DFT results

## La₂Cu₂O₅ in Pbam, no. 55, Nb replacing La, 1-in-8 replacement
r2SCAN results
a: 5.568 Å
unit-cell parameter b: 10.70 Å
c lattice constant: 3.810 Å
relative change in volume per atom: 2.020 %

## MgSe in I-43m
HSE06 results
a: 8.080 Å
mass per unit volume: 2.600 g cm⁻³
average nearest-neighbor distance: 2.512 Å
Se–neighbour distance averaged over the 4 closest atoms: 2.575 Å
expt.: MgSe (rock salt, Fm-3m): density 4.21 g/cm³

## FrSnBr₃ in Pm3̄m, no. 221, Al replacing Sn, x_Al = 25%
r2SCAN results
a: 5.735 Å
average distance from the impurity site to the 6 nearest atoms: 2.668 Å
relative change in volume per atom: -6.019 %

## Sc4RhZnGa2 in R-3m
r2SCAN results
a: 4.680 Å
c lattice constant: 22.85 Å

## Zr2Ti2CrN5 in R3m
r2SCAN results
a: 3.097 Å
c lattice constant: 37.54 Å

## Ni₃ZnAl₂ in P4/mmm, no. 123
r2SCAN results
a: 2.852 Å
c lattice constant: 8.618 Å
mass per unit volume: 6.999 g cm⁻³
average nearest-neighbor distance: 2.463 Å
smallest interatomic separation: 2.451 Å

## CaMg2MnSe4 in Fmmm
r2SCAN results
a: 7.960 Å
unit-cell parameter b: 7.963 Å
c lattice constant: 11.05 Å

## Pd6Cu2Ge in P-62m
r2SCAN results
a: 7.249 Å
c lattice constant: 2.810 Å
mass per unit volume: 10.89 g cm⁻³
average nearest-neighbor distance: 2.579 Å
smallest interatomic separation: 2.494 Å

## monoclinic WO₃ in P2₁/c, no. 14, Bi replacing W (site 2 of 2), 1-in-8 replacement
r2SCAN results
a: 7.606 Å
unit-cell parameter b: 7.605 Å
c lattice constant: 10.73 Å
average distance from the impurity site to the 6 nearest atoms: 2.071 Å
relative change in volume per atom: 3.654 %

## W₂Se₃Te in P6̄m2, no. 187
r²SCAN+rVV10 results
a: 3.355 Å
c lattice constant: 26.87 Å

## AuGaS₂ in R3̄m, no. 166, Br replacing S, x_Br = 7.14%
r2SCAN results
a: 3.622 Å
c lattice constant: 21.68 Å
average distance from the impurity site to the 4 nearest atoms: 2.687 Å
relative change in volume per atom: 1.773 %

## La₃Sc₂Ge₃ in P6₃/mcm, no. 193, Hf replacing Sc, 1-in-8 replacement
r2SCAN results
a: 8.726 Å
c lattice constant: 6.305 Å
average distance from the impurity site to the 8 nearest atoms: 3.037 Å
relative change in volume per atom: -0.662 %

## cubic ReO₃, As replacing O, 1-in-24 replacement
r2SCAN results
a: 3.740 Å
average distance from the impurity site to the 2 nearest atoms: 2.231 Å
relative change in volume per atom: -0.533 %

## CaCuAl in P31m, no. 157, Ga replacing Al, 1-in-9 replacement
r2SCAN results
a: 7.017 Å
c lattice constant: 4.171 Å
average distance from the impurity site to the 6 nearest atoms: 2.770 Å
relative change in volume per atom: -0.254 %

## MgPt₃ in Cmmm, no. 65, Ag replacing Pt (next to 4 Mg and 8 Pt), x_Ag = 2.78%
r2SCAN results
a: 5.631 Å
unit-cell parameter b: 7.616 Å
c lattice constant: 2.855 Å
average distance from the impurity site to the 12 nearest atoms: 2.807 Å
relative change in volume per atom: 0.339 %

## Ta₂MoN₃ in P6̄m2, no. 187, P replacing N (next to 6 Ta), 1-in-12 replacement
r2SCAN results
a: 2.965 Å
c lattice constant: 8.662 Å
average distance from the impurity site to the 6 nearest atoms: 2.341 Å
relative change in volume per atom: 4.070 %